Simulation summary

compound	space group	system	theory	remark	result
Sr-Mg-Ag compound Sr₂MgAg	P4/mmm, no. 123	(110) slab, 8.3 Å thin film	HSE03+SOC	doubtful: it includes the strain energy of another functional's geometry	E_surf 0.5 J/m^2
Ba₂CuO₄ (barium copper oxide)	I4/mmm, no. 139	neutral point defect Hᵢ, 35-atom host supercell, chemical potentials taken from the elemental phases	PBEsol	-	E_form -1.5 eV
Mg-Ni-In compound MgNi₂In	P6₃/mmc, no. 194	(101̄0) slab, 7.4 Å thin film	r²SCAN+rVV10	doubtful	density of states within about 0.2 eV of the Fermi energy 0.663 states/eV per atom
ThCo₂P₂ (thorium cobalt phosphide)	P4/nmm, no. 129	(100) slab, 6.0 Å thin film	HSE06	doubtful	work function Φ 3.8 eV